Calculations on LaHfAu2Ga2 (P-6m2) with PBEsol yield a bulk modulus of 108 GPa.